DFT results

Formula; Symmetry; System; Method; Remark; E_surf [J/m2]; measured
TiAl; Pmma; (010) surface, 5.8 Å film; mBEEF; doubtful: it includes the strain energy of another functional's geometry; 1.67; -
WCr; Imma; (001) surface plane, film 4.3 angstroms in thickness; DFT-PBEsol; -; 3.27; -
WRuO₄; Cmmm; (100) surface plane, film 10.2 angstroms in thickness; DFT-PBEsol; -; 1.73; -
In5NP4; R3m; (11-20) surface, 8.1 Å film; vdW-DF3-opt2; doubtful: it includes the strain energy of another functional's geometry; 0.64; -
WMoAl₂N₄; P3m1; (112̄0) surface plane, film 7.5 angstroms in thickness; PET-MAD-S 1.6 (machine-learned potential); -; 1.83; -
MnSn₄Te₅; I4; (110) surface plane, film 20.7 angstroms in thickness; DFT-PBEsol; not the ground state; 0.32; -
RuSeTe; P2₁3; (001) surface plane, film 12.3 angstroms in thickness; LAK; doubtful: it includes the strain energy of another functional's geometry; 0.73; -
CoPt3; Pm-3m; (111) surface, 6.6 Å film; MEAM (force field); -; 1.87; -
HfTi4C5; C2/m; (110) surface, 8.8 Å film; PET-OMat-S (machine-learned potential); -; 3.30; -
Ti5AlSn2; I4/mcm; (101) surface, 11.5 Å film; PET-OMat-S (machine-learned potential); -; 1.49; -
Mo₂P₃As; Cm; (010) surface plane, film 9.4 angstroms in thickness; r2SCAN+SOC; doubtful: it includes the strain energy of another functional's geometry; 2.32; -
Ga₃Al₂As₄Sb; Cm; (010) surface plane, film 8.2 angstroms in thickness; DFT-PBEsol; -; 0.67; -
MgCoGa2; P21/c; (010) surface, 10.7 Å film; DFT-PBEsol; -; 1.64; -
Pb₂CdTe₃; Immm; (001) surface plane, film 13.2 angstroms in thickness; DFT-PBEsol; -; 0.36; -
NiB4; R-3m; (11-20) surface, 10.1 Å film; DFT (r2SCAN); -; 2.37; -
magnesium carbodiimide; P6₃/mmc; (112̄0) surface plane, film 6.5 angstroms in thickness; r2SCAN+rVV10; -; 0.94; -
YBO₂Se; Cmc2₁; (100) surface plane, film 8.4 angstroms in thickness; DFT (LDA); doubtful: it includes the strain energy of another functional's geometry; 0.52; -
TiNb₂Mo₃; Cmm2; (010) surface plane, film 11.3 angstroms in thickness; HSE03; doubtful: it includes the strain energy of another functional's geometry; 2.66; -
EuPtGe; P2₁3; (001) surface plane, film 6.5 angstroms in thickness; HISS; doubtful: it includes the strain energy of another functional's geometry; 1.17; -
Ti₅AlPb₂; I4/mcm; (101) surface plane, film 6.9 angstroms in thickness; DFT (r2SCAN); -; 1.63; -
YRu2; P63/mmc; (10-10) surface, 13.5 Å film; DFT (r2SCAN); -; 1.98; -
YNiAu; P2₁/c; (001) surface plane, film 3.4 angstroms in thickness; DFT-PBEsol; -; 1.61; -
Cr2As; P4/nmm; (001) surface, 18.7 Å film; PET-OMat-S (machine-learned potential); -; 1.01; -
Ag₃ZnIn₃; P6₃/mmc; (0001) surface plane, film 11.1 angstroms in thickness; DFT-PBEsol; -; 0.83; -
TiAuAl; P63/mmc; (11-20) surface, 6.6 Å film; EAM (force field); -; 0.98; -
Na₂LiCoH₆; Fm3̄m; (110) surface plane, film 4.9 angstroms in thickness; SevenNet-l3i5 (machine-learned potential); -; 0.42; -
Ba6Mg2In; Fmmm; (001) surface, 9.1 Å film; DFT-PBEsol; -; 0.40; -
Pd₅Te; Cmmm; (100) surface plane, film 8.1 angstroms in thickness; DFT (LDA); doubtful: it includes the strain energy of another functional's geometry; 1.68; -
aluminum(III) oxide; P2₁/c; (010) surface plane, film 18.0 angstroms in thickness; SevenNet-0 (machine-learned potential); -; 1.07; Al2O3 (phase not stated): mean surface energy 0.905 J/m² (face)
MoMn₂Ga; P4/mmm; (110) surface plane, film 6.3 angstroms in thickness; SevenNet-0 (machine-learned potential); -; 1.91; -
ZrNi3Zn2; P-3m1; (10-10) surface, 10.8 Å film; DFT (r2SCAN); -; 1.89; -
Y₂FeC₂; C2/m; (001) surface plane, film 16.9 angstroms in thickness; DFT-PBEsol; -; 2.05; -